Sc5Pd2As [Fmmm], neutral As vacancy, 32-atom cell, from the pure elements / rMS-RPBEl (remark: doubtful: it includes the strain energy of another functional's geometry) / defect formation energy: 3.87 eV
LaHfNO2 [I212121], C substituting for N, 1 in 6 / PET-OMat-S (machine-learned potential) / ΔE_sub: 4.15 eV
Fe2Ni7 [P-62m] / DFT (PBEsol) / electronic DOS in a window of about ±0.4 eV centered on the Fermi energy: 1.078 states/eV per atom / spin polarization P close to the Fermi level: -48.51 % / max. atomic spin moment ms: 2.661 μB
Fe7InN2 [Fm-3m], O dopant on a N site, 1 out of 8 / r2SCAN meta-GGA / length of lattice vector a: 7.694 Å / average nearest-neighbor distance at the 6-coordinate dopant site: 1.959 Å / ΔV/V (per-atom volumes): 0.130 %
Mo3Cu4Al4 [Cm], Co dopant on a Cu site (site 4 of 4), 1 out of 12 / HSE06 hybrid DFT / electronic DOS in a window of about ±0.4 eV centered on the Fermi energy: 0.305 states/eV per atom
LuCuO2 [R-3m] / MS1 (remark: doubtful) / hole effective mass (harmonic mean over directions): 2.966 mₑ
SrMg5 [P6/mmm], neutral antisite Mg on the Sr sublattice, 72-site supercell / DFT (PBEsol) / electronic DOS in a window of about ±0.4 eV centered on the Fermi energy: 0.583 states/eV per atom
In3Al2As4Sb [Imm2], (010) slab, film thickness 4.3 Å / HSEsol+SOC (remark: doubtful: it includes the strain energy of another functional's geometry) / surface energy σ: 0.55 J/m²
YbHg [Pm-3m], Sc dopant on an Yb site, 1 out of 16 / DFT (PBEsol) (remark: doubtful: the average over energy may be far from the value at the Fermi level itself, and can even change the other way) / electronic DOS in a window of about ±0.4 eV centered on the Fermi energy: 4.988 states/eV per atom
MoRh4 [C2/m], Mn substituting for Mo, 1 in 6 / DFT (PBEsol) / ΔE_sub: 0.37 eV
MnCo4Pd [P2/m], (110) slab, film thickness 6.6 Å / r2SCAN meta-GGA / workfunction: 4.31 eV
Cs3RbBr4 [Cmmm], Cl dopant on a Br site (next to 5 Cs and 1 Rb), 1 out of 16 / HSE06 hybrid DFT / length of lattice vector a: 10.24 Å / unit-cell edge length b: 14.50 Å / lattice constant c: 5.117 Å / average nearest-neighbor distance at the 6-coordinate dopant site: 3.547 Å / ΔV/V (per-atom volumes): -0.805 %
CrRu3 [Imm2], (100) slab, film thickness 6.7 Å / r2SCAN meta-GGA (remark: doubtful: the cells may be in different spin or electronic states, so their differences needn't come from the stated change) / surface energy σ: 2.85 J/m²
TaNb2Ge2 [P4/mbm], (100) surface, 3.4 Å film / DFT (PBEsol) / electronic DOS in a window of about ±0.2 eV centered on the Fermi energy: 1.014 states/eV per atom
NbF4 [I4/mmm], sheet, 3 layers / rVV10 (remark: doubtful: the average over energy may be far from the value at the Fermi level itself, and can even change the other way) / electronic DOS in a window of about ±0.2 eV centered on the Fermi energy: 0.601 states/eV per atom
AgCl [R3m], (11-20) slab, film thickness 8.4 Å / WC (remark: doubtful: it includes the strain energy of another functional's geometry) / surface energy σ: 0.09 J/m²